Calculated properties

interstitial Co in amorphous Y2Si2O7, net charge -1, Fermi energy at midgap, cell average over ground-state sites
functional: HSE06 on r2SCAN geometries
remark: not checked against measurements; a learned potential made the glass; the glass settled further in some cells
solution energy (against a free Co atom): 0.42 eV

β-Si3N4(0001) with 6.0 NH2 and 6.0 NH per nm², band of the N-H stretch of weakly hydrogen-bonded NH bonded to Hf and Si (one mode per cell) at the reacting site before the step N-Hf(NH2)(NEtMe)2* + NH3 → N-Hf(NH2)2(NEtMe)* + HNEtMe (earlier: Hf(NEtMe)4 binds at N-H and loses NEtMe as HNEtMe, then NH3 replaces the grafted group's NEtMe with NH2, releasing HNEtMe), 1.5 nm² cell
functional: PBEsol
remark: not checked against measurements
infrared intensity (per cell, field normal to the surface): 4.8 km/mol

the second transition state in the aqueous cleavage of the Ge-O bond of Ge(OH)3-OGe(OH)3 (a cluster model of GeO2) by OH⁻, 2 further explicit waters, etchant at 1 mol/L, associative path; at this point: Ge-O breaks
functional: ωB97M-V/SMD//B3LYP-D4
Ge-O Wiberg bond order (bond to the leaving group): 0.17
intrinsic atomic orbital charge on the central Ge: 1.73 e
intrinsic atomic orbital charge on the leaving O: -1.01 e

4H-SiC in P63mc, no. 186, (Sc_Si + O_i) complex, 4H polytype, charge +1, spin 1, on the quasi-cubic site of Si, about C1 symmetry, nucleus: Si with 1 O at 1.68 Å and 3 C at 1.84 to 1.86 Å, 2.63 Å from the atom with the most spin
functional: HSE06
remark: the ground state is unsure; the isotropic part lacks core polarization
principal ²⁹Si hyperfine value (smallest in size): -13.7 MHz
principal ²⁹Si hyperfine value (middle in size): -14.0 MHz
principal ²⁹Si hyperfine value (largest in size): -20.0 MHz

AlIn3As4 in P-43m, no. 215, Ca_Al defect, ordered alloy, under the most favorable growth conditions for the defect, Δμ_Ca = -2.58 eV and Δμ_Al = -1.17 eV relative to the elemental phases
functional: r2SCAN+rVV10 with HSE06 band edges
remark: not converged with the cell's size; not checked against measurements
formation energy with Fermi level at valence band top (charge -1): 2.06 eV
formation energy with Fermi level in mid gap: 1.54 eV

unsaturated bond on a Ge atom bonded to three other Ge atoms, close to the interface of GeO2 on Ge(001), 0.9 Å into the Ge from interface 1, total charge 0, reaction: Ge-Cl + H2O → Ge-OH + HCl
functional: RPBE
remark: one path at one site in one model; the products have a lower arrangement; not checked against measurements
reverse barrier: 0.26 eV
reaction energy (final less initial state): 0.57 eV

Al2O3 on Al0.25Ga0.75N(0001), added O atom (bonded to 1 Al at 1.81 Å and 2 Ga at 1.93 to 1.94 Å; 1.2 Å into the Al0.25Ga0.75N from the interface at the N face (000-1) of Al0.25Ga0.75N) at an N dangling bond (backed by two Ga and one Al) with O in place of the N (charge 0; 1.2 Å into the Al0.25Ga0.75N from the interface at the N face (000-1) of Al0.25Ga0.75N) in a stack
functional: HSE06 ΔSCF
remark: atoms' shifts narrowly missed their lab check; one small model of the interface; the glass has partly ordered; includes this model's interface dipole
core-level O 1s binding-energy shift (relative to the mean line inside the amorphous Al2O3 without the defect): 0.11 eV

amorphous InGaZnO_x (In/Ga/Zn molar ratio 3/1/2), O atom (of those within 4 Å) whose 1s level changes most at an O vacancy (charge 0)
functional: HSE06 on r2SCAN geometries
remark: such values missed their lab check; a learned potential made the glass; some sites may ionize in a larger cell; some sites include a lasting rearrangement of the glass
size of the quadrupole coupling C_Q of ¹⁷O (mean over 24 sites): 3.31 MHz
size of the quadrupole coupling C_Q of ¹⁷O (lowest of 24 sites): 0.41 MHz
size of the quadrupole coupling C_Q of ¹⁷O (highest of 24 sites): 6.25 MHz
scatter (1σ) of the size of the quadrupole coupling C_Q of ¹⁷O (over 24 sites): 1.31 MHz
size of the quadrupole coupling C_Q of ¹⁷O (mean over the 5 sites where it's bonded to 3 In and 1 Zn): 2.03 MHz
size of the quadrupole coupling C_Q of ¹⁷O (mean over the 5 sites where it's bonded to 1 In, 1 Ga and 2 Zn): 3.45 MHz

beta-Ga2O3 in C2/m, Be on Ga's site next to Be on Ga's site, charge -1, spin 1/2, on the Ga site with 4 O at a mean 1.84 Å and the Ga site with 4 O at a mean 1.84 Å, about Cs symmetry, nucleus: O with 3 Ga at 1.84 to 1.94 Å, 2.64 Å from the atom with the most spin
functional: DD-PBE0 on HSE06 geometries
isotropic ¹⁷O hyperfine coupling a: -14.7 MHz
axial ¹⁷O hyperfine coupling b (A∥ = a + 2b): -10.1 MHz
quadrupole coupling eQVzz/h of ¹⁷O: 5.23 MHz
net spin on the atom (in its Voronoi cell): 0.054 electrons

gaseous VCl3I, name: trichloroiodovanadium
functional: binary-encounter-Bethe (BEB) theory on G0W0 levels//ωB97X-D3(BJ)
remark: not checked against measurements
peak total electron-impact ionization cross section: 18.5 Å²
electron energy at the peak of the ionization cross section: 68 eV

the reaction Rh(MeCp)(chd)* → Rh(MeCp)* + chd* on Rh(100), chd: 1,3-cyclohexadiene
functional: harmonic transition-state theory on optB88-vdW//rev-vdW-DF2
remark: the same calculation in rev-vdW-DF2 missed its lab check on barriers; an adsorbed state has a lower form, perhaps behind a barrier; the path may rise further; only an estimate, as no saddle converged
log10 of the forward rate constant in s⁻¹ (200 °C): 7.2
log10 of the forward rate constant in s⁻¹ (300 °C): 8.1
log10 of the forward rate constant in s⁻¹ (400 °C): 8.8

missing O atom near the interface of amorphous HfO2 with amorphous SiO2, 2.7 Å from interface 1 on the amorphous HfO2 side
functional: HISS
remark: one site in one model; includes a wider rearrangement of the stack; a lower structure may be missing; the same calculation in HSE06 missed its lab check
transition level above valence band of amorphous HfO2 (+2/+1): 4.66 eV

[Fe(C2H7O7P2)(H2O)5]+ in water, octahedral, quintet, ligand bound by 1 phosphoryl O, protonated at alcohol O and phosphoryl O ×3; ligand, in any protonation state: 1-hydroxyethane-1,1-diphosphonate
functional: B3LYP-D4/C-PCM with no outer waters
bond length from Fe to the ligand's phosphoryl O: 2.034 Å
shortest bond length from Fe to water: 2.171 Å
longest bond length from Fe to water: 2.191 Å

diamond (C), Hf_C defect, charge -1, spin 1/2, about D2d symmetry, nucleus: Hf with 12 C at 1.92 to 2.60 Å, part of the defect and with the most spin
functional: HSE06
remark: hardly checked against measurements for such a metal; the orbital term is left out, and may be large; the isotropic part lacks core polarization
isotropic ¹⁷⁷Hf hyperfine coupling a: -16.5 MHz
axial ¹⁷⁷Hf hyperfine coupling b (A∥ = a + 2b): -9.10 MHz

zinc-blende GaAs in F-43m, interstitial B, charge -1, no free-carrier scattering, 1e20 defects/cm³, 300 K, relaxation-time approximation
functional: HSE06 (partly with r2SCAN force constants) + T-matrix and Boltzmann transport
remark: the same calculation in r2SCAN missed its lab check on dopants that give free carriers; the defect's scattering is probably a little low; from a small supercell, whose images affect the defect strongly
phonon frequency (below which 50% of the heat is carried): 1.1 THz
phonon mean free path (below which 50% of the heat is carried): 220 nm

Te-site-doped CdTe (F-43m) with 4.5×10²⁰ Sb atoms per cm³ (3.12% of that sublattice), neutral dopant repeated periodically, cell clamped at the dopant-free r2SCAN+rVV10 lattice, SO coupling ignored
functional: LAK on r2SCAN geometries
remark: the same calculation in HSE06 missed its lab check
rise of the absorption edge (undoped host with as many holes in rigid bands): 0.250 eV
optical effective mass (undoped host with as many holes in rigid bands): 0.619 m_e
unscreened plasma energy (undoped host with as many holes in rigid bands): 1.00 eV

thermal ALD of Ni2Al3 on Al-terminated Ni2Al3(10-11) from NiCp(NO), then AlI3, then H2, doses: 10 Pa for 2 s then 100 Pa for 10 s then 100 Pa for 10 s, with 5 s purges
functional: a mean-field microkinetic model on RPBE//rev-vdW-DF2 (worse than guessing on published processes)
remark: this model missed its lab check; growth from the precursor alone may be false; the model has no sink for the precursor's carbon, so any that stays limits growth; saturation is unsure, as dense layers rebuild the surface; no growth of Ni2Al3, with solid AlN favoured; that may be false, as this functional puts deposition too far uphill; the amount may depend on the film's assumed reach
net Al growth per cycle (200 °C): -0.026 atoms/nm²
net Ni growth per cycle (200 °C): -0.0084 atoms/nm²

polar orthorhombic (Pca21) Hf0.5Zr0.5O2 with Ba on 6.25% of the cation sites and Nb on 12.5% of the cation sites, σ = 0, single SQS configuration, Hf13Zr13Nb4Ba2O64
functional: HSE06
mean static permittivity (at fixed strain): 28.3
static permittivity along the long axis a (at fixed strain): 23.8
static permittivity along b (at fixed strain): 31.6
static permittivity along the polar axis c (at fixed strain): 29.4

Cl substituting for N at the (11-21) twin boundary in WC-type TaN, one solute atom per 0.66 nm²
functional: RPBE
remark: not checked against measurements
Rice-Wang change in the work of separation per solute atom (negative if embrittling) (solute at its most stable site on either fracture surface): -4.89 eV

alpha-Al2O3 in R-3c, Ca on Al's site next to Zr on Al's site, charge +1, spin 1/2, about C1 symmetry, nucleus: Zr with 6 O at 2.01 to 2.09 Å, part of the defect, 5.37 Å from the atom with the most spin
functional: PBEsol on HSE06 geometries
remark: the isotropic part lacks core polarization
axial ⁹¹Zr hyperfine coupling b (A∥ = a + 2b): -0.06 MHz

thermal ALD of Mo on Mo(111) using MoO2(acac)2 followed by H2O, doses: 10 Pa for 2 s then 100 Pa for 10 s, with 5 s purges, acac: acetylacetonate
functional: a mean-field microkinetic model on RPBE//rev-vdW-DF2 (worse than guessing on published processes)
remark: this model missed its lab check; the precursor already loosens a ligand as it lands; the model has no sink for the precursor's carbon, so any that stays limits growth; a real surface may go on oxidising; saturation is unsure, as dense layers rebuild the surface; no growth of Mo, with solid C favoured; that may be false, as this functional puts deposition too far uphill
net Mo growth per cycle (100 °C): 0.00 atoms/nm²

amorphous indium-zinc oxide (1:2 In:Zn), O atom (bonded to 2 In and 2 Zn; 3.56 Å from the defect) at an O vacancy (charge 0; the missing O was bonded to 1 In and 3 Zn; nearest metals Zn at 1.5 Å, Zn at 1.7 Å, Zn at 1.8 Å, In at 2.8 Å and In at 2.9 Å)
functional: r2SCAN
remark: not checked against measurements; a learned potential made the glass; with the core hole its sign may differ
initial-state O 1s binding-energy shift (relative to its element's mean in the defect-free film): 0.02 eV
initial-state O 1s binding-energy shift (relative to the same atom without the defect): -0.16 eV

inward diffusion of H at the Si-terminated (011) facet of MnP-type RhSi, axes b < a < c, the most weakly bound atom of an adsorbed layer of 10.1 H atoms/nm² (8 per cell), with the others left on the surface, from its most stable site up to 2.15 Å deep to that 2.15 to 4.3 Å deep, no tunneling
functional: RPBE + harmonic transition-state theory on rescaled rev-vdW-DF2 geometries and vibrations
remark: not checked against measurements
log10 of the rate constant in s⁻¹ (200 °C): 7.7
log10 of the rate constant in s⁻¹ (300 °C): 8.7
log10 of the rate constant in s⁻¹ (400 °C): 9.4

dissociation of adsorbed NH3 into adsorbed NH2 and H on F-precovered Ir(211) (14.6 F atoms per nm²), simulation cell of 1.09 nm² in the surface plane
functional: harmonic transition-state theory on optB88-vdW//rev-vdW-DF2
remark: the same calculation in rev-vdW-DF2 missed its lab check on clean surfaces' barriers; the layer has a lower arrangement that the search missed; the barrier may be too high, as the path starts above the reactants' lowest state; the surface itself rearranges; the layer rearranges into a higher form than its reference, and a lower one may exist
log10 of the forward rate constant in s⁻¹ (200 °C): -18.6
log10 of the forward rate constant in s⁻¹ (300 °C): -13.1
log10 of the forward rate constant in s⁻¹ (400 °C): -9.2
log10 of the reaction probability per collision from the gas (300 °C, if the layer doesn't block it): -6.8

dissociation step *CHC(C)NCCHN → *CHC(C)N + *CCHN on the (110) facet of CoSi2 terminated by both Co and Si
functional: harmonic transition-state theory on r2SCAN+rVV10//rev-vdW-DF2
remark: the same calculation in rev-vdW-DF2 missed its lab check on barriers
log10 of the forward rate constant in s⁻¹ (200 °C): 4.3
log10 of the forward rate constant in s⁻¹ (300 °C): 5.8
log10 of the forward rate constant in s⁻¹ (400 °C): 6.9
log10 of the backward rate constant in s⁻¹ (300 °C, per site at unit coverages): -4.3

Ge(111) surface with H termination, reaction Si2Cl6(g) + H* → SiCl3* + SiHCl3(g) (exchange with a surface group; the two bonds swap partners) at a surface Ge atom, 1.25 nm² slab cell
functional: HSE06-D3(BJ)//r2SCAN+rVV10 with a ωB97M-V cluster correction
remark: not checked against measurements
adsorption energy before reaction (negative if bound): -0.47 eV
reaction energy (from the separated reactants to the separated products): -0.82 eV
reaction energy (from the separated reactants to the adsorbed products, before desorption): -1.25 eV
desorption energy of the gaseous product: 0.43 eV

gas-phase dissociative ionization e⁻ + MgCp(CF3) → Mg(CF3)⁺ + Cp + 2 e⁻
functional: ωB97M-V//ωB97X-D3(BJ)
remark: not checked against measurements
thermochemical threshold energy at 0 K: 11.13 eV

wurtzite GaN in P63mc, Cd on Ga's site next to P on N's site, charge 0, spin 1/2, about Cs symmetry, nucleus: Cd with 3 N at 2.12 to 2.13 Å and 1 P at 2.42 Å, part of the defect, 2.42 Å from the atom with the most spin
functional: HSE06
remark: the isotropic part lacks core polarization
principal ¹¹¹Cd hyperfine value (smallest in size): 146 MHz
principal ¹¹¹Cd hyperfine value (middle in size): 377 MHz
principal ¹¹¹Cd hyperfine value (largest in size): 378 MHz

gas-phase reaction Al(iPr-amd)3 + H2O → Al(OH)(iPr-amd)2 + HiPr-amd, iPr-amd: N,N'-diisopropylacetamidinato
functional: transition-state theory on ωB97M(2)//PBE0-D3(BJ)
remark: not checked against measurements; the barrier from the reactants' complex may be much higher
log10 of the rate per molecule in s⁻¹ under 100 Pa of the co-reactant (300 °C): -2.5
log10 of the rate per molecule in s⁻¹ under 100 Pa of the co-reactant (400 °C): -1.8

amorphous indium-zinc oxide (2:1 In:Zn), O atom (bonded to 4 In; 3.10 Å from the defect) at interstitial H (charge +1; as a hydroxyl; nearest metals In at 2.6 Å, In at 2.6 Å, In at 2.6 Å, In at 2.7 Å and Zn at 2.8 Å)
functional: HSE06 on r2SCAN geometries
remark: such values missed their lab check; a learned potential made the glass; includes a lasting rearrangement of the glass
quadrupole coupling C_Q of ¹⁷O: 2.31 MHz

non-crystalline InGaZnO4 formed by cooling at 3 kelvin per picosecond, metal with a share of the trapped electrons at interstitial H (charge -1; with two electrons trapped on metals)
functional: HSE06 ΔSCF on r2SCAN geometries
remark: not checked against measurements; a learned potential made the glass; most sites may ionize in a larger cell; some sites aren't minima in HSE06; most sites include a lasting rearrangement of the glass; most sites are probably less stable than at charge +1
scatter (1σ) of the core-level In 3d binding-energy shift (over 33 sites where that is In): 0.36 eV

hydroxylated monoclinic HfO2(001), with 7.6 bridging OH per nm², reaction O-H* + O-Ta(NtBu)(NEt2)2* → (O)2Ta(NtBu)(NEt2)* + HNEt2 (later ligand exchange; following O-H* + Ta(NtBu)(NEt2)3 → O-Ta(NtBu)(NEt2)2* + HNEt2; the grafted Ta is bonded to two O and one OH of the surface), periodic cell with a 1.06 nm² cross section
functional: rev-vdW-DF2//r2SCAN+rVV10
remark: r2SCAN+rVV10 missed its lab check on barriers; the path ends above the lowest product, and the step's own rise may be far lower
overall barrier (largest rise from any state to a later one, desorption included): 1.58 eV